Compound & Space group & Method & Remark & Magnetic moment per atom [μB/atom] \\
\hline
RbKTe$_{2}$ & Pmc2$_{1}$, #26 & HSEsol & - & 0.00 \\
LuAl$_{7}$Te$_{16}$O$_{44}$ & P1, #1 & r²SCANh & - & 0.00 \\
bismuth cobaltite (BiCoO$_{3}$) & Pnma, #62 & r²SCAN+U & - & 0.00 \\
Ca$_{8}$Zr$_{3}$OsO$_{16}$ & C2/m, #12 & r²SCAN & the magnetic order is undecided & 0.07 \\
Zn$_{2}$GeSiP$_{4}$ & I$\bar{4}$, #82 & HSE06 & - & 0.00 \\
K4TeO5 & I4 & r²SCAN & - & 0.00 \\
Ta$_{2}$PdSe$_{6}$ & C2/m, #12 & r²SCAN+rVV10 & - & 0.00 \\
ErNi2B & P6222 & r²SCAN & 4f moments left out & 0.00 \\
Cu$_{8}$Ti$_{15}$SbO$_{40}$ & P1, #1 & r²SCAN & the magnetic order is undecided & 0.08 \\
Ba2DyCu2CoO7 & Ima2 & r²SCAN & 4f moments left out & 0.00 \\
Cs$_{12}$SrHg$_{11}$Sb$_{12}$Se$_{36}$ & Cm, #8 & HSE06 & - & 0.00 \\
L21 ThAu$_{2}$In & - & GGA-PBEsol & - & 0.00 \\
KBa3Mg8(PO4)8 & P-1 & r²SCAN0 & the magnetic order is undecided & 0.02 \\
Cu$_{6}$Ge & R$\bar{3}$m, #166 & r²SCAN & - & 0.00 \\
Na$_{3}$LaTa$_{4}$O$_{12}$F$_{2}$ & R$\bar{3}$m, #166 & r²SCAN & - & 0.00 \\
TlAlS & P31m, #157 & r²SCAN+rVV10 & - & 0.00 \\